DFT results

SrRu2P2 (I4/mmm, #139), neutral Ru_P center, 25-atom cell, chemical potentials of the pure elements by PET-OMat-S (machine-learned potential) -> defect formation energy 3.39 eV
LaLuSc2O6 (Imm2, #44), N_O center (site 3 of 3), site fraction 1/18 by MACE-MPA-0+D3(BJ) (machine-learned potential) -> substitution energy E_sub 5.00 eV
Cd8Te3Se4S (P3m1) by PET-OMAD-S+D3(BJ) (machine-learned potential) -> C44 11.11 GPa, highest Γ-point phonon frequency of the simulation cell 274.9 1/cm, formation energy referenced to the P3m1 phases of Cd2SeS and Cd2TeSe 0.935 meV per atom, Poisson's ratio (Hill) 0.385, isotropic aggregate VP 3.433 km s⁻¹, vt (polycrystal) 1.482 km s⁻¹
(100) CaPdAuAg surface (I-4m2, #119), slab thickness = 6.3 Å by HISS (remark: doubtful: it includes the strain energy of another functional's geometry) -> surface energy γ 0.80 J/m^2
(111) ZrCd3 surface (Pm-3m, #221), slab thickness = 7.5 Å by r²SCAN -> work function Φ 3.79 eV
TiCrC (R3m), neutral Cr interstitial, 36-atom cell by r2SCAN+rVV10 -> D(E) averaged from about 0.4 eV below to about 0.4 eV above EF 0.761 states/eV per atom
SiSe2 (P21/c) by vdW-DF3-opt2 -> calculated largest eigenvalue gap in the neighborhood of the Fermi level 2.189 eV, calculated energy gap between occupied and unoccupied states 2.189 eV [expt.: SiSe2 (phase not stated): band gap = 2.4 eV]
(11-20) TaCoNiSi3 surface (R3m, #160), slab thickness = 3.9 Å by SOGGA -> D(E) averaged from about 0.2 eV below to about 0.2 eV above EF 0.574 states/eV per atom
ZrAu6Ag (C2/m, #12), neutral v_Au center (next to 1 Ag, 8 Au and 3 Zr), 32-atom cell, chemical potentials of the pure elements by r2SCAN+D3(BJ)-ATM (remark: doubtful: it includes the strain energy of another functional's geometry) -> defect formation energy 1.07 eV
DyTl3 (Pm-3m, #221), Zn_Tl center, site fraction 1/24 by SevenNet-0 (machine-learned potential) -> substitution energy E_sub 0.07 eV
(010) YZrSe3 surface (P21/m, #11), slab thickness = 3.8 Å by r2SCAN+SOC -> surface energy γ 0.42 J/m^2
H2PbAlO2F3 (P-1, #2), neutral F_i center, 36-atom supercell by HSE06 -> calculated largest eigenvalue gap in the neighborhood of the Fermi level 4.574 eV, calculated energy gap between occupied and unoccupied states 1.268 eV, total spin magnetic moment of the cell 1 μB, highest spin moment of any atom 0.211 μB
Co4Si3Ge (Cm, #8) by PET-OMat-S (machine-learned potential) -> compression modulus 172 GPa
Mg4CuIn (C2/c, #15) by MACE-MPA-0 (machine-learned potential) -> atomic volume 21.3 Å^3/atom
Co3PtPd2, (100) film, about 11 Å thick (on the ordered crystal's own axes), with Ni for the outermost Pd by PBEsol+DMFT -> largest persistent d-electron local moment in the paramagnet 1.752 μB, max. instantaneous d moment 1.926 μB
InAl4P3Sb2 (R3m, #160), Ga_In center, site fraction 1/4 by LDA -> calculated largest eigenvalue gap in the neighborhood of the Fermi level 0.296 eV, calculated energy gap between occupied and unoccupied states 0.296 eV